crystal; system; functional; remark; mean phonon-defect scattering rate from the force-constant change alone (2 THz) [ns⁻¹]; mean phonon-defect scattering rate from the force-constant change alone (3 THz) [ns⁻¹]; mean phonon-defect scattering rate from the force-constant change alone (4 THz) [ns⁻¹]; mean phonon-defect scattering rate from the force-constant change alone (6 THz) [ns⁻¹]; mean phonon-defect scattering rate from the force-constant change alone (8 THz) [ns⁻¹]; mean phonon-defect scattering rate from the force-constant change alone (12 THz) [ns⁻¹]
3C-silicon carbide; S dopant on a C site, [defect] = 1×10²⁰ cm⁻³, q = +2, ignoring scattering from mobile carriers; PBEsol (partly with r2SCAN force constants) + T-matrix and Boltzmann transport; "the same calculation in r2SCAN missed its lab check on dopants that give free carriers; the defect's scattering is probably a little low"; 0.034; 0.21; 0.90; 9.8; 84; 41